Calculated properties

When the H–vacancy complex (Hᵢ–V(O)) in polar orthorhombic hafnia (Pca2₁) (charge -3, at a 3-fold site of O, C1 symmetry, local vibrational mode: the 2nd highest of 3) is calculated with r²SCAN (remark: the structure may be metastable in r2SCAN), the harmonic wavenumber ν̃ is 1195 cm^-1 and the harmonic frequency with the defect's H replaced by D is 874 cm^-1.
When the band of the bend of OH bonded to Hf and Si (one mode per cell) at the reacting site after the step O-HfCl3* + iPrOH → O-HfCl2(OiPr)* + HCl (earlier: HfCl4 binds at O-H and loses Cl as HCl) on (101)-oriented alpha-cristobalite SiO₂ with 4.9 Q3 Si-OH surface sites per nm² (cell area 1.6 nm²) is calculated with rev-vdW-DF2 (remark: such values missed their lab check in r2SCAN+rVV10; the product may have lower forms), the band position (harmonic approximation) is 1089 cm^-1.
When the band of the Si-N stretch of N bonded to two C and Si (mixed with the symmetric N-C stretch of CH3 bonded to N; one mode per cell) at the reacting site after the step SiMe3(NMe2) → SiMe3* + NMe2* on bare β-Si3N4(0001) (1.5 nm² cell) is calculated with r2SCAN+rVV10 (remark: such values missed their lab check in r2SCAN+rVV10; the product may have lower forms), the band position (harmonic approximation) is 718 cm^-1 and the harmonic frequency of the deuterated isotopologue (D replacing H) is 671 cm^-1.
We ran HSE06 at r2SCAN's lattice on a vacancy of Al next to interstitial H in rhombohedral LaAlO3 (R-3c) (charge -2, C1 symmetry, local vibrational mode: the only one, mainly a stretch of O-H) (remark: the structure changed as it relaxed) and found that its harmonic wavenumber ν̃ is 3550 cm^-1.
When the band of the symmetric B-H stretch of BH2 bonded to Si and Sn (one mode per cell) at the reacting site after the step BH3(g) → BH2* + H* (at the two atoms of one dimer (bare Si and bare Sn)) on bare Si(001) slab with the (2×1) reconstruction (cell area 2.4 nm²) is calculated with rev-vdW-DF2 (remark: the product may have lower forms), the band position (harmonic approximation) is 2440 cm^-1.
We ran rev-vdW-DF2 on the band of the bend of OH bonded to Ga and In (the lower in wavenumber of 2 such; one mode per cell) at the reacting site after the step O-H* + TiCl4 → O-TiCl3* + HCl on amorphous InGaZnO₄ with 6.9 OH/nm² (cell area 1.2 nm²) (remark: such values missed their lab check in r2SCAN+rVV10; one small patch, and a learned potential made the glass; the product may have lower forms) and found that its band position (harmonic approximation) is 583 cm^-1.
We ran GGA-PBEsol on the band of the Si-H stretch of SiH bonded to three Ru (one mode per cell) at the reacting site before the step SiH3* → SiH2* + H* (earlier: SiH4 dissociates at its bond to H) on clean Ru(0001) (cell area 1.0 nm²) (remark: such values missed their lab check in r2SCAN+rVV10; other bonds also changed, which the equation doesn't show) and found that its band position (harmonic approximation) is 2142 cm^-1.
When the band of the umbrella of CH3 bonded to three Mo (mixed with the antisymmetric deformation of CH3 bonded to three Mo; one mode per cell) at the reacting site after the step InMe3 → InMe2* + Me* on clean Mo(110) (cell area 1.1 nm²) is calculated with rev-vdW-DF2 (remark: such values missed their lab check in r2SCAN+rVV10; the product may have lower forms), the band position (harmonic approximation) is 1207 cm^-1.
We ran r²SCAN on the F–N complex (Fᵢ–N(Ge)) in germanium (at the measured lattice, charge 0, C1 but nearly Cs symmetry, local vibrational mode: the 4th highest of 4) (remark: the structure may be metastable in r2SCAN) and found that its harmonic wavenumber ν̃ is 345 cm^-1 and its harmonic frequency ω with nitrogen-15 substituted for the defect's nitrogen-14 atom is 336 cm^-1.
When the vacancy–O complex (VAl–OAs) in aluminum arsenide (charge 0, C3v symmetry, local vibrational mode: the 3rd highest of 5, mostly of atoms other than the defect's O, 2-fold degenerate, in a phonon gap) is calculated with PBEsol at r2SCAN's lattice (remark: its lab check passed, but had no case like this; the ground state's spin is unsure), the harmonic mode frequency ω (64-site supercell, Brillouin zone sampled at one point) is 308 cm^-1.